| Compound | Space group | Method | Result |
|---|---|---|---|
| hexagonal HfTiCAs | P63mc, No. 186 | DFT-r2SCAN | hafnium electric field gradient (V_zz) 0.83 ×10²¹ V/m²; η of the EFG at Hf 0.00; absolute value of the nuclear quadrupole coupling constant of hafnium 67.8 MHz; highest pure quadrupole resonance frequency of hafnium 14.5 MHz; titanium electric field gradient (V_zz) -0.91 ×10²¹ V/m²; η of the EFG at Ti 0.00 |
| orthorhombic Mg2HfPd2 | Cmmm, No. 65 | DFT-r2SCAN | magnesium electric field gradient (V_zz) -0.34 ×10²¹ V/m²; η of the EFG at Mg 0.91; absolute value of the nuclear quadrupole coupling constant of magnesium 1.62 MHz; highest pure quadrupole resonance frequency of magnesium 0.435 MHz; hafnium electric field gradient (V_zz) 4.84 ×10²¹ V/m²; η of the EFG at Hf 0.25 |
| La2V2N5 | C2/m | DFT-r2SCAN | lanthanum electric field gradient (V_zz) 17.7 ×10²¹ V/m²; η of the EFG at La 0.15; absolute value of the nuclear quadrupole coupling constant of lanthanum 88.1 MHz; highest pure quadrupole resonance frequency of lanthanum 18.8 MHz; vanadium electric field gradient (V_zz) -3.44 ×10²¹ V/m²; η of the EFG at V 0.48 |
| tetragonal CaYAgZn | P4mm, No. 99 | DFT-r2SCAN | calcium electric field gradient (V_zz) -1.05 ×10²¹ V/m²; η of the EFG at Ca 0.00; absolute value of the nuclear quadrupole coupling constant of calcium 1.04 MHz; highest pure quadrupole resonance frequency of calcium 0.223 MHz; yttrium electric field gradient (V_zz) 1.49 ×10²¹ V/m²; η of the EFG at Y 0.00 |